Formula	System	Functional	Remark	Initial-state Zn 1s core-level binding energy shift relative to the Zn average in the defect-free film [eV]	Initial-state zinc 1s core-electron binding energy minus that of the same atom without the defect [eV]
amorphous Ga-Zn-O with Ga:Zn = 1:2	Zn atom (bonded to 4 O; 2.94 Å from the defect) at an O vacancy with one H 3.9 Å away (charge -1; as H on metal; the missing O was bonded to 4 Zn; the metals nearest to the vacant site are Zn at 1.6 Å, Zn at 1.8 Å, Zn at 1.9 Å, Zn at 2.1 Å and Zn at 2.9 Å)	DFT-r2SCAN	not checked against measurements; a learned potential made the glass; it may ionize in a larger cell; metals trap two of the electrons, and in HSE06 such forms are almost never as stable as charge +1; without the cell's charged background, about 0.2 eV higher per unit of positive charge; with the core hole its sign may differ	-0.05	0.11
amorphous Ga-Zn-O with Ga:Zn = 2:1	Zn atom (bonded to 5 O; 3.50 Å from the defect) at interstitial H (charge -1; as H on metal; nearest metals Ga at 1.7 Å, Zn at 1.8 Å, Ga at 2.2 Å, Zn at 3.0 Å and Ga at 3.1 Å)	DFT-r2SCAN	not checked against measurements; a learned potential made the glass; usually not the lowest form at this charge; without the cell's charged background, about 0.2 eV higher per unit of positive charge; with the core hole its sign may differ	0.20	0.08
amorphous mixed oxide of indium, gallium and zinc in the atomic proportions 1:3:2	Zn atom (neighbours O at 1.91, 1.93 and 2.02 Å; H at 1.82 Å; nearest metal Zn at 3.00 Å; 1.82 Å from the defect) at interstitial H (charge -1; as H on metal; nearest metals Zn at 1.8 Å, In at 2.0 Å, Zn at 2.0 Å, Ga at 3.1 Å and Zn at 3.6 Å)	DFT-r2SCAN	not checked against measurements; a learned potential made the glass; usually not the lowest form at this charge; includes a lasting rearrangement of the glass; without the cell's charged background, about 0.2 eV higher per unit of positive charge; with the core hole its sign may differ	0.39	0.81
amorphous mixed oxide of indium, gallium and zinc in the atomic proportions 5:1:6	Zn atom (bonded to 5 O; 3.38 Å from the defect) at interstitial H (charge -1; as H on metal; nearest metals Zn at 1.6 Å, In at 2.0 Å, In at 3.3 Å, In at 3.3 Å and Zn at 3.4 Å)	DFT-r2SCAN	not checked against measurements; a learned potential made the glass; usually not the lowest form at this charge; without the cell's charged background, about 0.2 eV higher per unit of positive charge; with the core hole its sign may differ	-0.01	0.01
amorphous In-Zn-O with In:Zn = 2:1	Zn atom (bonded to 4 O; 3.68 Å from the defect) at two interstitial H from a split H2 (charge 0; as one H on metal and a hydroxyl; the metals nearest to either H are Zn at 1.8 Å, In at 2.0 Å, Zn at 2.5 Å, In at 2.6 Å and In at 2.6 Å)	DFT-r2SCAN	not checked against measurements; a learned potential made the glass; with the core hole its sign may differ	0.07	0.23
amorphous In-Zn-O with In:Zn = 1:2	Zn atom (bonded to 4 O; 3.98 Å from the defect) at an O vacancy (charge +2; the missing O was bonded to 4 Zn; nearest metals Zn at 2.0 Å, Zn at 2.1 Å, Zn at 2.3 Å, Zn at 2.5 Å and Zn at 3.5 Å)	DFT-r2SCAN	not checked against measurements; a learned potential made the glass; includes a lasting rearrangement of the glass; without the cell's charged background, about 0.2 eV higher per unit of positive charge; with the core hole its sign may differ	-0.26	-0.04
amorphous In-Zn-O with In:Zn = 1:5	Zn atom (bonded to 4 O and 1 H; to 4 O without the defect; 2.16 Å from the defect) at interstitial H (charge -1; as H on metal; nearest metals Zn at 1.6 Å, Zn at 1.8 Å, Zn at 2.2 Å, Zn at 3.3 Å and Zn at 3.3 Å)	DFT-r2SCAN	not checked against measurements; a learned potential made the glass; usually not the lowest form at this charge; includes a lasting rearrangement of the glass; without the cell's charged background, about 0.2 eV higher per unit of positive charge; with the core hole its sign may differ	0.06	-0.12
amorphous Ga-Zn-O with Ga:Zn = 1:1	Zn atom (neighbours O at 1.95, 2.09, 2.14 and 2.46 Å; H at 1.67 Å; nearest metal Zn at 2.88 Å; 1.67 Å from the defect) at an O vacancy holding one H (charge +1; as H on metal; the missing O was bonded to 1 Ga and 2 Zn; nearest metals Zn at 1.7 Å, Zn at 2.0 Å, Ga at 2.9 Å, Ga at 3.0 Å and Ga at 3.4 Å)	DFT-r2SCAN	not checked against measurements; a learned potential made the glass; without the cell's charged background, about 0.2 eV higher per unit of positive charge; with the core hole its sign may differ	0.76	0.60
amorphous mixed oxide of indium, gallium and zinc in the atomic proportions 1:3:6	Zn atom (bonded to 5 O; 3.68 Å from the defect) at an O vacancy holding one H (charge +1; as H on metal; the missing O was bonded to 1 Ga and 2 Zn; nearest metals Zn at 1.8 Å, Ga at 1.8 Å, Ga at 2.8 Å, Zn at 2.9 Å and Zn at 3.4 Å)	DFT-r2SCAN	not checked against measurements; a learned potential made the glass; without the cell's charged background, about 0.2 eV higher per unit of positive charge; with the core hole its sign may differ	0.32	0.05
amorphous mixed oxide of indium, gallium and zinc in the atomic proportions 3:2:1	Zn atom (bonded to 4 O; 3.49 Å from the defect) at an O vacancy holding one H (charge -1; as H on metal; the missing O was bonded to 1 In, 1 Ga and 2 Zn; nearest metals Ga at 1.8 Å, Zn at 1.8 Å, In at 2.4 Å, Zn at 2.4 Å and Ga at 2.6 Å)	DFT-r2SCAN	not checked against measurements; a learned potential made the glass; it may ionize in a larger cell; metals trap two of the electrons, and in HSE06 such forms are almost never as stable as charge +1; without the cell's charged background, about 0.2 eV higher per unit of positive charge; with the core hole its sign may differ	0.29	0.08
amorphous In-Zn oxide (In:Zn = 1:3)	Zn atom (with a share of the trapped electrons; neighbours O at 1.91, 1.99 and 1.99 Å; nearest metal In at 2.62 Å; 4.74 Å from the defect) at interstitial H (charge -1; as a hydroxyl; nearest metals Zn at 2.3 Å, Zn at 2.5 Å, Zn at 2.7 Å, In at 2.7 Å and In at 2.7 Å)	DFT-r2SCAN	not checked against measurements; a learned potential made the glass; it may ionize in a larger cell; metals trap two of the electrons, and in HSE06 such forms are almost never as stable as charge +1; without the cell's charged background, about 0.2 eV higher per unit of positive charge; with the core hole its sign may differ	0.63	0.47
amorphous mixed oxide of indium, gallium and zinc in the atomic proportions 1:1:4	Zn atom (bonded to 4 O; 2.57 Å from the defect) at interstitial H (charge +1; as a hydroxyl; nearest metals Zn at 2.4 Å, Ga at 2.4 Å, Zn at 2.6 Å, In at 2.7 Å and Ga at 2.8 Å)	DFT-r2SCAN	not checked against measurements; a learned potential made the glass; includes a lasting rearrangement of the glass; without the cell's charged background, about 0.2 eV higher per unit of positive charge; with the core hole its sign may differ	0.70	0.30
amorphous Ga-Zn-O with Ga:Zn = 1:5	Zn atom (bonded to 4 O; 3.03 Å from the defect) at interstitial H (charge -1; as H on metal; nearest metals Zn at 1.7 Å, Ga at 1.8 Å, Zn at 2.2 Å, Zn at 3.0 Å and Zn at 3.1 Å)	DFT-r2SCAN	not checked against measurements; a learned potential made the glass; usually not the lowest form at this charge; without the cell's charged background, about 0.2 eV higher per unit of positive charge; with the core hole its sign may differ	-0.38	-0.14
amorphous mixed oxide of indium, gallium and zinc in the atomic proportions 2:1:2	Zn atom (bonded to 4 O; 3.78 Å from the defect) at interstitial H (charge -1; as H on metal; nearest metals Zn at 1.6 Å, Ga at 2.9 Å, In at 3.0 Å, Zn at 3.0 Å and In at 3.5 Å)	DFT-r2SCAN	not checked against measurements; a learned potential made the glass; usually not the lowest form at this charge; without the cell's charged background, about 0.2 eV higher per unit of positive charge; with the core hole its sign may differ	-0.15	-0.12
amorphous mixed oxide of indium, gallium and zinc in the atomic proportions 4:2:3	Zn atom (bonded to 4 O; 3.62 Å from the defect) at an O vacancy holding one H (charge -1; as H on metal; the missing O was bonded to 2 In and 1 Ga; nearest metals In at 1.8 Å, In at 1.8 Å, Ga at 2.1 Å, In at 3.1 Å and Ga at 3.2 Å)	DFT-r2SCAN	not checked against measurements; a learned potential made the glass; it may ionize in a larger cell; metals trap two of the electrons, and in HSE06 such forms are almost never as stable as charge +1; without the cell's charged background, about 0.2 eV higher per unit of positive charge; with the core hole its sign may differ	-0.28	-0.11
amorphous mixed oxide of indium, gallium and zinc in the atomic proportions 4:1:1	Zn atom (bonded to 4 O; 2.95 Å from the defect) at an O vacancy with one H 3.2 Å away (charge -1; as H on metal; the missing O was bonded to 2 In, 1 Ga and 1 Zn; the metals nearest to the vacant site are Ga at 1.5 Å, In at 1.9 Å, In at 2.1 Å, Ga at 3.7 Å and In at 3.8 Å)	DFT-r2SCAN	not checked against measurements; a learned potential made the glass; it may ionize in a larger cell; metals trap two of the electrons, and in HSE06 such forms are almost never as stable as charge +1; includes a lasting rearrangement of the glass; without the cell's charged background, about 0.2 eV higher per unit of positive charge; with the core hole its sign may differ	-0.46	-0.26
amorphous mixed oxide of indium, gallium and zinc in the atomic proportions 2:1:3	Zn atom (bonded to 4 O; 2.46 Å from the defect) at interstitial H (charge -1; as a hydroxyl; nearest metals Zn at 2.5 Å, Zn at 2.5 Å, In at 2.7 Å, Ga at 2.7 Å and Zn at 3.2 Å)	DFT-r2SCAN	not checked against measurements; a learned potential made the glass; it may ionize in a larger cell; metals trap two of the electrons, and in HSE06 such forms are almost never as stable as charge +1; without the cell's charged background, about 0.2 eV higher per unit of positive charge; with the core hole its sign may differ	0.45	0.24
amorphous Ga-Zn-O with Ga:Zn = 5:1	Zn atom (bonded to 5 O; to 4 O without the defect; 2.67 Å from the defect) at interstitial H (charge -1; as a hydroxyl; nearest metals Ga at 2.3 Å, Ga at 2.5 Å, Ga at 2.6 Å, Zn at 2.7 Å and Ga at 2.9 Å)	DFT-r2SCAN	not checked against measurements; a learned potential made the glass; metals trap two of the electrons; without the cell's charged background, about 0.2 eV higher per unit of positive charge; with the core hole its sign may differ	-0.50	-0.89